1. rhombohedral bismuth(III) telluride [R-3m, #166], uniaxial [0001] strain of +2.4%: HLE17 reciprocal of the direction-averaged inverse hole effective mass 0.311 m₀; vs observed: unstrained Bi2Te3 (R-3m): hole mass 0.21 m_e (300 K)
2. orthorhombic Nb2S5 [Pnma, #62]: MGGAC reciprocal of the direction-averaged inverse hole effective mass 1.383 m₀
3. orthorhombic TiSi2O6 [C222, #21]: GGA-PBEsol reciprocal of the direction-averaged inverse hole effective mass 2.112 m₀
4. monoclinic ZnMgSr4Sb4 [Cm, #8], +1.5% (001) biaxial strain, out-of-plane dimension fixed: GGA-PBEsol reciprocal of the direction-averaged inverse hole effective mass 0.413 m₀, strain energy 4.051 meV per atom, average in-plane normal stress (+ tensile, − compressive) 1.357 GPa